r2SCAN meta-GGA gives an In atom (bonded to 6 O; 2.64 Å from the defect) at interstitial H (charge +1; as a hydroxyl; nearest metals Zn at 2.3 Å, Zn at 2.5 Å, Zn at 2.5 Å, In at 2.6 Å and Zn at 2.7 Å) in amorphous ternary oxide containing indium and zinc in a mole ratio of 1 to 2 (remark: not checked against measurements; a learned potential made the glass; without the cell's charged background, about 0.2 eV higher per unit of positive charge; with the core hole its sign may differ) an initial-state In 1s binding-energy shift (relative to its element's mean in the defect-free film) of 0.11 eV and an initial-state In 1s binding-energy shift (relative to the same atom without the defect) of 0.11 eV. r2SCAN meta-GGA gives an In atom (bonded to 5 O; 3.81 Å from the defect) at an O vacancy (charge 0; the missing O was bonded to 1 In and 2 Ga; nearest metals Ga at 1.4 Å, In at 1.9 Å, Ga at 2.2 Å, In at 3.6 Å and Ga at 3.7 Å) in amorphous ternary oxide containing indium and gallium in a mole ratio of 1 to 1 (remark: not checked against measurements; a learned potential made the glass; with the core hole its sign may differ) an initial-state In 1s binding-energy shift (relative to its element's mean in the defect-free film) of -0.13 eV and an initial-state In 1s binding-energy shift (relative to the same atom without the defect) of 0.07 eV. r2SCAN meta-GGA predicts that an In atom (bonded to 6 O; 3.75 Å from the defect) at an O vacancy with one H 3.5 Å away (charge -1; as H on metal; the missing O was bonded to 3 In and 1 Ga; the metals nearest to the vacant site are In at 1.6 Å, In at 1.8 Å, In at 2.2 Å, Zn at 3.5 Å and Ga at 3.6 Å) in amorphous form of InGaZnO₄ (remark: not checked against measurements; a learned potential made the glass; metals trap two of the electrons, and in HSE06 such forms are almost never as stable as charge +1; without the cell's charged background, about 0.2 eV higher per unit of positive charge; with the core hole its sign may differ) has an initial-state In 1s binding-energy shift (relative to its element's mean in the defect-free film) of -0.06 eV and an initial-state In 1s binding-energy shift (relative to the same atom without the defect) of 0.04 eV. r2SCAN meta-GGA gives an In atom (bonded to 6 O; 3.95 Å from the defect) at an O vacancy with one H 2.1 Å away (charge -1; as H on metal; the missing O was bonded to 2 In and 1 Ga; the metals nearest to the vacant site are Ga at 1.5 Å, In at 1.7 Å, In at 2.3 Å, Ga at 3.8 Å and In at 3.9 Å) in non-crystalline In–Ga–Zn oxide with [In]:[Ga]:[Zn] = 2:1:1 (remark: not checked against measurements; a learned potential made the glass; metals trap two of the electrons, and in HSE06 such forms are almost never as stable as charge +1; without the cell's charged background, about 0.2 eV higher per unit of positive charge; with the core hole its sign may differ) an initial-state In 1s binding-energy shift (relative to its element's mean in the defect-free film) of -0.04 eV and an initial-state In 1s binding-energy shift (relative to the same atom without the defect) of -0.04 eV. r2SCAN meta-GGA predicts that an In atom (bonded to 5 O; 3.86 Å from the defect) at an O vacancy (charge +2; the missing O was bonded to 3 In and 1 Ga; nearest metals In at 2.4 Å, In at 2.5 Å, Ga at 2.6 Å, In at 2.8 Å and Zn at 3.4 Å) in non-crystalline In–Ga–Zn oxide with [In]:[Ga]:[Zn] = 5:1:6 (remark: not checked against measurements; a learned potential made the glass; without the cell's charged background, about 0.2 eV higher per unit of positive charge; with the core hole its sign may differ) has an initial-state In 1s binding-energy shift (relative to its element's mean in the defect-free film) of 0.31 eV and an initial-state In 1s binding-energy shift (relative to the same atom without the defect) of 0.20 eV. r2SCAN meta-GGA gives an In atom (bonded to 6 O; 3.25 Å from the defect) at interstitial H (charge -1; as a hydroxyl; nearest metals In at 2.4 Å, In at 2.5 Å, In at 2.7 Å, In at 2.9 Å and Ga at 3.2 Å) in non-crystalline In–Ga–Zn oxide with [In]:[Ga]:[Zn] = 10:1:1 (remark: not checked against measurements; a learned potential made the glass; it may ionize in a larger cell; metals trap two of the electrons, and in HSE06 such forms are almost never as stable as charge +1; includes a lasting rearrangement of the glass; without the cell's charged background, about 0.2 eV higher per unit of positive charge; with the core hole its sign may differ) an initial-state In 1s binding-energy shift (relative to its element's mean in the defect-free film) of 0.75 eV and an initial-state In 1s binding-energy shift (relative to the same atom without the defect) of -0.01 eV. r2SCAN meta-GGA predicts that an In atom (with a share of the trapped electrons; neighbours O at 2.09, 2.10 and 2.18 Å; nearest metal In at 2.96 Å; 3.32 Å from the defect) at interstitial H (charge -1; as a hydroxyl; nearest metals Zn at 2.6 Å, Zn at 2.6 Å, In at 2.7 Å, In at 2.7 Å and Zn at 3.0 Å) in amorphous ternary oxide containing indium and zinc in a mole ratio of 1 to 1 (remark: not checked against measurements; a learned potential made the glass; it may ionize in a larger cell; metals trap two of the electrons, and in HSE06 such forms are almost never as stable as charge +1; includes a lasting rearrangement of the glass; without the cell's charged background, about 0.2 eV higher per unit of positive charge; with the core hole its sign may differ) has an initial-state In 1s binding-energy shift (relative to its element's mean in the defect-free film) of 0.09 eV and an initial-state In 1s binding-energy shift (relative to the same atom without the defect) of 0.09 eV. r2SCAN meta-GGA predicts that an In atom (bonded to 5 O; 2.85 Å from the defect) at interstitial H (charge +1; as a hydroxyl; nearest metals Zn at 2.4 Å, In at 2.7 Å, In at 2.8 Å, In at 3.0 Å and In at 3.5 Å) in amorphous ternary oxide containing indium and zinc in a mole ratio of 5 to 1 (remark: not checked against measurements; a learned potential made the glass; without the cell's charged background, about 0.2 eV higher per unit of positive charge; with the core hole its sign may differ) has an initial-state In 1s binding-energy shift (relative to its element's mean in the defect-free film) of -0.06 eV and an initial-state In 1s binding-energy shift (relative to the same atom without the defect) of 0.26 eV. r2SCAN meta-GGA gives an In atom (bonded to 6 O; 3.54 Å from the defect) at an O vacancy (charge +2; the missing O was bonded to 3 In and 1 Zn; nearest metals Zn at 2.1 Å, In at 2.2 Å, In at 2.4 Å, In at 2.6 Å and In at 3.5 Å) in amorphous In-Ga-Zn oxide (In:Ga:Zn = 2:1:3) (remark: not checked against measurements; a learned potential made the glass; includes a lasting rearrangement of the glass; without the cell's charged background, about 0.2 eV higher per unit of positive charge; with the core hole its sign may differ) an initial-state In 1s binding-energy shift (relative to its element's mean in the defect-free film) of -0.06 eV and an initial-state In 1s binding-energy shift (relative to the same atom without the defect) of 0.32 eV. r2SCAN meta-GGA predicts that an In atom (neighbours O at 2.01, 2.10, 2.11 and 2.13 Å; nearest metal In at 3.19 Å; 2.47 Å from the defect) at an O vacancy (charge +2; the missing O was bonded to 4 In; nearest metals In at 2.3 Å, In at 2.4 Å, In at 2.5 Å, In at 2.8 Å and Zn at 3.4 Å) in amorphous ternary oxide containing indium and zinc in a mole ratio of 2 to 1 (remark: not checked against measurements; a learned potential made the glass; without the cell's charged background, about 0.2 eV higher per unit of positive charge; with the core hole its sign may differ) has an initial-state In 1s binding-energy shift (relative to its element's mean in the defect-free film) of 0.66 eV and an initial-state In 1s binding-energy shift (relative to the same atom without the defect) of 0.64 eV. r2SCAN meta-GGA predicts that an In atom (bonded to 6 O; to 7 O without the defect; 3.67 Å from the defect) at interstitial H (charge -1; as H on metal; nearest metals Ga at 1.6 Å, Zn at 2.6 Å, Ga at 2.8 Å, Zn at 2.9 Å and In at 3.0 Å) in non-crystalline In–Ga–Zn oxide with [In]:[Ga]:[Zn] = 1:2:1 (remark: not checked against measurements; a learned potential made the glass; usually not the lowest form at this charge; includes a lasting rearrangement of the glass; without the cell's charged background, about 0.2 eV higher per unit of positive charge; with the core hole its sign may differ) has an initial-state In 1s binding-energy shift (relative to its element's mean in the defect-free film) of -0.16 eV and an initial-state In 1s binding-energy shift (relative to the same atom without the defect) of -0.10 eV. r2SCAN meta-GGA predicts that an In atom (bonded to 5 O and 1 H; to 5 O without the defect; 2.03 Å from the defect) at interstitial H (charge -1; as H on metal; nearest metals In at 1.9 Å, In at 2.0 Å, Ga at 2.7 Å, In at 3.2 Å and In at 3.2 Å) in amorphous ternary oxide containing indium and gallium in a mole ratio of 3 to 1 (remark: not checked against measurements; a learned potential made the glass; usually not the lowest form at this charge; includes a lasting rearrangement of the glass; without the cell's charged background, about 0.2 eV higher per unit of positive charge; with the core hole its sign may differ) has an initial-state In 1s binding-energy shift (relative to its element's mean in the defect-free film) of -0.23 eV and an initial-state In 1s binding-energy shift (relative to the same atom without the defect) of -0.03 eV. r2SCAN meta-GGA gives an In atom (bonded to 6 O; 2.15 Å from the defect) at an O vacancy (charge +2; the missing O was bonded to 1 In and 2 Ga; nearest metals Ga at 2.1 Å, In at 2.1 Å, Ga at 2.2 Å, Ga at 2.6 Å and Ga at 3.4 Å) in amorphous ternary oxide containing indium and gallium in a mole ratio of 1 to 2 (remark: not checked against measurements; a learned potential made the glass; without the cell's charged background, about 0.2 eV higher per unit of positive charge; with the core hole its sign may differ) an initial-state In 1s binding-energy shift (relative to its element's mean in the defect-free film) of 0.20 eV and an initial-state In 1s binding-energy shift (relative to the same atom without the defect) of 0.14 eV. r2SCAN meta-GGA gives an In atom (bonded to 5 O; 2.62 Å from the defect) at interstitial H (charge +1; as a hydroxyl; nearest metals In at 2.4 Å, Zn at 2.5 Å, Zn at 2.6 Å, In at 2.6 Å and In at 2.6 Å) in non-crystalline In–Ga–Zn oxide with [In]:[Ga]:[Zn] = 3:1:1 (remark: not checked against measurements; a learned potential made the glass; without the cell's charged background, about 0.2 eV higher per unit of positive charge; with the core hole its sign may differ) an initial-state In 1s binding-energy shift (relative to its element's mean in the defect-free film) of 0.15 eV and an initial-state In 1s binding-energy shift (relative to the same atom without the defect) of 0.14 eV. r2SCAN meta-GGA gives an In atom (bonded to 5 O; to 6 O without the defect; 2.54 Å from the defect) at an O vacancy holding two H (charge 0; as two H on metals; the missing O was bonded to 4 In; nearest metals In at 2.1 Å, In at 2.2 Å, In at 2.5 Å, In at 2.5 Å and Ga at 3.6 Å) in non-crystalline In–Ga–Zn oxide with [In]:[Ga]:[Zn] = 3:1:2 (remark: not checked against measurements; a learned potential made the glass; with the core hole its sign may differ) an initial-state In 1s binding-energy shift (relative to its element's mean in the defect-free film) of 0.53 eV and an initial-state In 1s binding-energy shift (relative to the same atom without the defect) of 0.52 eV. r2SCAN meta-GGA predicts that an In atom (bonded to 6 O; 3.48 Å from the defect) at interstitial H (charge -1; as a hydroxyl; nearest metals Ga at 2.6 Å, Ga at 2.6 Å, In at 2.6 Å, Ga at 2.6 Å and In at 2.7 Å) in non-crystalline In–Ga–Zn oxide with [In]:[Ga]:[Zn] = 3:2:1 (remark: not checked against measurements; a learned potential made the glass; it may ionize in a larger cell; metals trap two of the electrons, and in HSE06 such forms are almost never as stable as charge +1; without the cell's charged background, about 0.2 eV higher per unit of positive charge; with the core hole its sign may differ) has an initial-state In 1s binding-energy shift (relative to its element's mean in the defect-free film) of -0.27 eV and an initial-state In 1s binding-energy shift (relative to the same atom without the defect) of -0.02 eV.